| formula | method | remark | result |
|---|---|---|---|
| trinickel aluminide/a-Al₂O₃ | r²SCAN | a learned potential made the glass; this method failed a lab check: effective work function on HfO₂ | effective work function 4.25 eV |
| MoTi on amorphous ZrO2 | r²SCAN | a learned potential made the glass; this method failed a lab check: effective work function on HfO₂ | effective work function 3.84 eV |
| Co₃Ti/a-Al₂O₃ | r²SCAN | a learned potential made the glass; this method failed a lab check: effective work function on HfO₂ | effective work function 4.20 eV |
| Ir₃Ru/a-ZrO₂ | r²SCAN | a learned potential made the glass; this method failed a lab check: effective work function on HfO₂ | effective work function 4.73 eV |
| Zr3Ba on amorphous SiO2 | r²SCAN | a learned potential made the glass | effective work function 2.81 eV; work function of the parted electrode 2.23 eV |
| AgNb on amorphous HfSiO4 | r²SCAN | a learned potential made the glass; this method failed a lab check: effective work function on HfO₂ | effective work function 4.04 eV |
| Al₃Mo/a-ZrO₂ | r²SCAN | a learned potential made the glass; this method failed a lab check: effective work function on HfO₂ | effective work function 3.74 eV |
| LaW/a-ZrO₂ | r²SCAN | a learned potential made the glass; this method failed a lab check: effective work function on HfO₂ | effective work function 3.52 eV |